Calculated properties

1. bare Mo(110) surface, band of the antisymmetric Mo-C stretch of C bonded to three Mo and O (mixed with the skeletal bend at C bonded to three Mo and O; one mode per cell) at the reacting site after the step Ru(dmbd)(CO)3 → Ru(dmbd)(CO)2* + CO* (dmbd = 2,3-dimethylbutadiene), simulation cell of 1.1 nm²: PBEsol (remark: not checked against measurements; the product may have lower forms) IR band intensity per simulation cell (electric field along the surface normal) 0.1 km/mol
2. Si$_3$N$_4$ (amorphous, surface NH$_2$: 4.3 nm⁻², surface NH: 4.3 nm⁻²), band of the N-H stretch of NH bonded to Hf and Si (one mode per cell) at the reacting site after the step N-H* + HfCl4 → N-HfCl3* + HCl, simulation cell of 1.2 nm²: rev-vdW-DF2 (remark: not checked against measurements; one small patch, and a learned potential made the glass; the product may have lower forms) IR band intensity per simulation cell (electric field along the surface normal) 2.0 km/mol
3. otherwise H-covered Si(110), band of the Si-C stretch of CH3 bonded to Si (mixed with the wag of SiH2 bonded to C and Ge; one mode per cell) at the reacting site after the step SiH3CH3(g) → SiH2CH3* + H* (at two bonded surface atoms (bare Ge and bare Ge)), 1.3 nm² cell: PBEsol (remark: not checked against measurements; the product may have lower forms; rough, from few k-points) per-cell infrared absorption intensity summed over x and y in the surface plane 5.6 km/mol
4. α-cristobalite SiO$_2$(101) surface with 4.9 single silanol groups per nm², band of the O-H stretch of hydrogen-bonded OH bonded to La and Si (the lower in wavenumber of 2 such; one mode per cell) at the reacting site before the step La-O-H* + Hf(NMe2)4 → La-O-Hf(NMe2)3* + HNMe2 (earlier: LaCp3 binds at O-H and loses Cp as CpH, then H2O replaces the grafted group's Cp with OH, releasing CpH (twice)), simulation cell of 1.6 nm²: rev-vdW-DF2 (remark: not checked against measurements; other bonds also changed, which the equation doesn't show) IR band intensity per simulation cell (electric field along the surface normal) 330 km/mol